Hf5Ti3Zn2 (Amm2) | BEEF-vdW (remark: doubtful: it includes the strain energy of another functional's geometry) | formation energy from the elements: -0.03 eV atom⁻¹
RuIr₂Co (I-4m2, tetragonal) | PBEsol | formation energy from the elements: 0.03 eV atom⁻¹
SrRhAuGa₂ (Cmme, orthorhombic), Pd substitutional on Rh, 1 out of 6 | HSE06 (remark: doubtful) | substitutional energy: 0.02 eV
Rh₂Pt (I4/mmm, tetragonal) | WC (remark: doubtful: it includes the strain energy of another functional's geometry) | formation energy from the elements: -0.02 eV atom⁻¹